Computed values

Calculations on the reaction [C6H4N3]H* + Hf(NMe2)4 → [C6H4N3]Hf(NMe2)3* + HNMe2 (Hf(NMe2)4 = tetrakis(dimethylamido)hafnium) at a full inhibitor layer of benzotriazole (bound by benzotriazole → C6H5N3*; 1.9 per nm²) on bare (0001) face of ruthenium (A = 1.57 nm², P = 10 Pa) with transition-state theory on optB88-vdW//r2SCAN+rVV10 (remark: not checked against measurements; a higher saddle may lie on the way; with estimated vibrations) yield a Arrhenius activation energy of the reaction from the adsorbed state (250 °C) of 0.47 eV, a log10 of the rate constant of the reaction from the adsorbed state in s⁻¹ (250 °C) of 8.6, a log10 of the reverse rate constant in s⁻¹ (250 °C) of 6.9 and a log10 of the reaction probability per collision (250 °C) of -1.7.
Calculations on the reaction MoCl5 → MoCl4* + Cl* at a full inhibitor layer of benzotriazole (bound by benzotriazole → C6H5N3*; 2.0 per nm²), less one molecule per cell, on bare W(110) (1.48 nm² cell, gas at 10 Pa) with transition-state theory on optB88-vdW//r2SCAN+rVV10 (remark: not checked against measurements; with estimated vibrations) yield a Arrhenius activation energy of the reaction from the adsorbed state (400 °C) of 0.27 eV, a log10 of the rate constant of the reaction from the adsorbed state in s⁻¹ (400 °C) of 11.2, a log10 of the reverse rate constant in s⁻¹ (400 °C) of 11.5 and a log10 of the forward rate per site in s⁻¹, ignoring the reverse reaction (400 °C) of 4.1.
With transition-state theory on HSE06-D3(BJ)//r2SCAN+rVV10, we obtain for the reaction O-H* + Mo(C6H6)2 → O-Mo(C6H6)(C6H6·H)* on OH- and NH-terminated β-Si₃N₄(0001) (6.0 OH/nm², 6.0 NH/nm²) (A = 1.50 nm², P = 10 Pa) (remark: r2SCAN+rVV10 missed its lab check on sticking probabilities; a lower path may exist; the slab has a lower form) a Arrhenius activation energy of the reaction from the adsorbed state (250 °C) of 1.64 eV, a log10 of the rate constant of the reaction from the adsorbed state in s⁻¹ (250 °C) of -3.2 and a log10 of the reverse rate constant in s⁻¹ (250 °C) of 3.8.
Calculations on the reaction O-H* + MoO2Cl2 → O-MoO2Cl* + HCl at a full inhibitor layer of 3-hexyne (bound by hexyne + H* → C6H11*; 2.7 per nm²), less one molecule per cell, on amorphous TiO₂ surface with an OH density of 4.1 nm⁻² (A = 1.46 nm², P = 10 Pa) with transition-state theory on r2SCAN+rVV10 (remark: not checked against measurements; an unconfirmed saddle; one patch of a glass that a learned potential made; with estimated vibrations) yield a Arrhenius activation energy of the reaction from the adsorbed state (400 °C) of 0.14 eV, a log10 of the prefactor of the reaction from the adsorbed state in s⁻¹ (400 °C) of 13.2, a log10 of the rate constant of the reaction from the adsorbed state in s⁻¹ (400 °C) of 12.1, a log10 of the reverse rate constant in s⁻¹ (400 °C) of 12.6 and a log10 of the reaction probability per collision (400 °C) of 0.0.
With transition-state theory on optB88-vdW//r2SCAN+rVV10, we obtain for the reaction HfCl4 → HfCl3* + Cl* at a full inhibitor layer of (dimethylamino)trimethylsilane (bound by SiMe3(NMe2) → SiC5H14N* + ½ H2; 2.0 per nm²), less one molecule per cell, on bare (110) face of molybdenum (A = 1.54 nm², P = 10 Pa) (remark: not checked against measurements; with estimated vibrations) a Arrhenius activation energy of the reaction from the adsorbed state (250 °C) of 0.17 eV, a log10 of the rate constant of the reaction from the adsorbed state in s⁻¹ (250 °C) of 11.5, a log10 of the reverse rate constant in s⁻¹ (250 °C) of 12.0 and a log10 of the forward rate per site in s⁻¹, ignoring the reverse reaction (250 °C) of 4.1.
With transition-state theory on ωB97M-V//r2SCAN+rVV10, we obtain for the reaction O-H* + Ru(C6H6)(chd) → O-Ru(C6H6)(chd·H)* (Ru(C6H6)(chd) = (benzene)(1,3-cyclohexadiene)ruthenium) on amorphous SiO2 with 4.1 OH per nm² (1.45 nm² cell, gas at 10 Pa) (remark: r2SCAN+rVV10 missed its lab check on sticking probabilities; a lower path may exist; one patch of a glass that a learned potential made; the slab has a lower form) a Arrhenius activation energy of the reaction from the adsorbed state (250 °C) of 0.72 eV, a log10 of the rate constant of the reaction from the adsorbed state in s⁻¹ (250 °C) of 5.6, a log10 of the reverse rate constant in s⁻¹ (250 °C) of 3.8 and a log10 of the forward rate per site in s⁻¹, ignoring the reverse reaction (250 °C) of 1.7.
Calculations on the reaction Si-H* + SiH3(NSi2H6) → Si-SiH3* + disilazane on H-passivated Si(100)-2×1 with each dimer atom bonded to one H (A = 1.18 nm², P = 10 Pa) with transition-state theory on HSE06-D3(BJ)//r2SCAN+rVV10 (remark: r2SCAN+rVV10 missed its lab check on sticking probabilities) yield a Arrhenius activation energy of the reaction from the adsorbed state (250 °C) of 1.55 eV, a log10 of the rate constant of the reaction from the adsorbed state in s⁻¹ (250 °C) of -3.0, a log10 of the reverse rate constant in s⁻¹ (250 °C) of -1.0 and a log10 of the reaction probability per collision (250 °C) of -14.9.
Calculations on the reaction C4H10O3P* + H2 → BuPO3H2 + H* at a full inhibitor layer of butylphosphonic acid (bound by BuPO3H2 + OH* → PC4H10O3* + H2O; 5.4 per nm²) on amorphous Al₂O₃ surface with an OH density of 7.2 nm⁻² (A = 1.11 nm², P = 10 Pa) with transition-state theory on HSE06-D3(BJ)//r2SCAN+rVV10 (remark: r2SCAN+rVV10 missed its lab check on layers' densities and losses; a higher saddle may lie on the way; one patch of a glass that a learned potential made; the reference surface relaxed to a lower form; the slab has a lower form) yield a Arrhenius activation energy of the reaction from the adsorbed state (250 °C) of 1.90 eV, a log10 of the rate constant of the reaction from the adsorbed state in s⁻¹ (250 °C) of -7.8, a log10 of the reverse rate constant in s⁻¹ (250 °C) of 11.3 and a log10 of the reaction probability per collision (250 °C) of -20.5.